With BEEF-vdW, we obtain for a (100) slab of KMnCl3 [P4/mbm, tetragonal] (3.4 Å film) (remark: not the ground state) an E_vac − E_CBM of 4.30 eV.
Calculations on CaRu2Ga3 [Cmcm, orthorhombic] with DFT (PBEsol) yield a lowest Γ-point phonon frequency excluding acoustic modes (imaginary reported as negative) of 14.33 cm⁻¹.
With r2SCAN meta-GGA, we obtain for a (100) slab of Ca2CdAsSb [Cmc2_1, orthorhombic] (8.8 Å film) an ionization energy of 3.78 eV.
With EV93, we obtain for neutral antisite Sr on the Ti sublattice in Sr2TiTaO6 [Fm-3m, cubic] (40-atom cell) an electronic DOS in a window of about ±0.4 eV centered on the Fermi energy of 0.129 states/eV per atom.
Calculations on KGaS2 [Pna2_1, orthorhombic] with r2SCAN meta-GGA yield a formation energy of -1.18 eV per atom.
With r2SCAN meta-GGA, we obtain for a (001) slab of MgSc3In [Cmcm, orthorhombic] (9.3 Å film) a surface formation energy of 1.18 J/m^2.
Calculations on Ag2SiS3 [Cmc21] with DD-r²SCANH yield a computed electronic band gap of 2.64 eV.
Calculations on a Fe atom occupying a Mn lattice site in MnS [I-4m2, tetragonal] (1 in 16) with HSE06 hybrid DFT (remark: doubtful) yield a computed largest spacing between adjacent energy levels near the Fermi level of 3.212 eV.
Calculations on Li2TeF6 [P312] with SevenNet-l3i5 (machine-learned potential) yield a formation energy of -2.48 eV per atom.
With RPA@r²SCAN, we obtain for Ag2TaNbO6 [P4/mmm] a ΔE_mix vs. Pm-3m AgTaO3 and Pm-3m AgNbO3 of 1.747 meV atom⁻¹.
Calculations on MgFe4Sn6 [I-42m] with optB88-vdW yield a net spin moment of 0.60 μB per atom.
With DFT (PBEsol), we obtain for the (010) surface of RbSb [P21/c] (7.2 Å film) an E_vac − E_CBM of 2.66 eV.